DFT results

r²SCAN+U predicts that FeAmO<sub>3</sub> (space group Pnma, #62) has a ΔE<sub>hull</sub> of 16 meV per atom, a mass density of 9.75 g/cm³ and a ΔE<sub>f</sub> with SOC of -2.573 eV/atom.
r2SCAN gives Y<sub>3</sub>Mg<sub>3</sub>PtSi<sub>2</sub> (space group P-62m, #189) an optical absorption per unit volume of a small spherical particle in water between 400 and 700 nm of 15 μm²/μm³ and an optical absorption per unit volume of a small spherical particle in water between 700 and 1350 nm of 5.4 μm²/μm³.
r²SCAN+rVV10 shifted to the HSE06 gap gives Tl<sub>2</sub>InSbCl<sub>6</sub> (space group R3, #146) a photon energy hν at the 1 per micron onset of direct absorption of 3.08 eV, a theoretical E<sub>onset</sub> − E<sub>g</sub> of 0.27 eV, a photon energy hν at the 10 per micron onset of direct absorption of 3.10 eV, a direct absorption coefficient at 589 nm of 0.00 per μm and a theoretical maximum power conversion efficiency of a 0.5 μm thick solar cell from direct absorption of 3.3 %.
r2SCAN gives δ-tantalum oxynitride a cohesive energy E<sub>c</sub> including the spin-orbit interaction of 7.15 eV/atom.
r²SCAN+rVV10 predicts that RbLa2Br6 (space group C2/m) has a shortest La–Br distance of 3.02 Å and a shortest Rb–Br distance of 3.43 Å.
r²SCAN+rVV10 predicts that Fr<sub>2</sub>NaEuCl<sub>6</sub> (space group Fm-3m, #225) has an energy offset ΔE to the next same-spin valence band of 0.00 eV and a magnitude of the VBM offset between spin channels of 0.24 eV.
r2SCAN predicts that TiNb<sub>2</sub>Si<sub>2</sub> (space group P4/mbm, #127) has a shear modulus of elasticity of 134 GPa, an E of 325 GPa, a transverse contraction ratio of 0.22, a mass density of 6.20 g/cm³, an inverse volume compressibility of 191 GPa and an A^U of 0.06.
r2SCAN predicts that zirconium titanate (space group P1, #1) has a hole effective mass at 18° from the b axis of 2.2 mₑ, an effective mass of holes at 12° to the a-axis of 3.6 mₑ and a hole mass 15° off the ab-plane normal of 9.7 mₑ.
r2SCAN gives Sr3Pt7Cu2 (space group R-3m) a width of the energy range where the principal components of Re ε differ in sign of 0.00 eV and an interband ε<sub>2</sub> averaged over 800–2500 nm of 32.
r2SCAN gives BaCa<sub>2</sub>IrO<sub>5</sub> (space group Immm, #71) a width of the energy range where the principal components of Re ε differ in sign of 1.64 eV and an interband ε<sub>2</sub> averaged over 800–2500 nm of 0.48.
r2SCAN gives NbPt<sub>5</sub>Al<sub>4</sub> (space group Pmmm, #47) a density of states at the Fermi energy of 0.40 per eV per atom.
HSE06 gives BaAlBrCl4 (space group C2/m) a theoretical electronic band gap of 5.37 eV.
r²SCAN+U predicts that Sr<sub>2</sub>TaVO<sub>6</sub> (space group I4/m, #87) has a zz component of the Sr electric-field-gradient tensor in its principal axis system of -2.54 ×10²¹ V/m², an asymmetry parameter of the electric field gradient at Sr of 0.00, a magnitude of e²qQ/h at the Sr site of 18.7 MHz, a position of the highest-frequency peak in the strontium NQR spectrum of 3.12 MHz, a zz component of the Ta electric-field-gradient tensor in its principal axis system of -4.18 ×10²¹ V/m² and an asymmetry parameter of the electric field gradient at Ta of 0.00.
r2SCAN gives Ti<sub>3</sub>NbIr<sub>2</sub> (space group Cmmm, #65) a density of states at the Fermi energy of 0.46 per eV per atom.
r2SCAN predicts that PdPtCu6 (space group P4/mmm) has an unscreened Drude ħω_p of 6.70 eV, a Q<sub>LSP</sub> (−ε′/ε″) at 633 nm of 0.63, a solar absorptance of an opaque sample of 32 %, a light transmittance τ<sub>v</sub> of a 10 nm layer of 27 %, a width of the energy range where the principal components of Re ε differ in sign of 0.00 eV and an interband ε<sub>2</sub> averaged over 800–2500 nm of 20.
HSE06 predicts that FeNpBr6 (space group P-31m) has a magnitude of the largest Fe magnetic moment within atomic spheres of 3.67 μ_B and a magnitude of the largest Np magnetic moment within atomic spheres of 3.01 μ_B.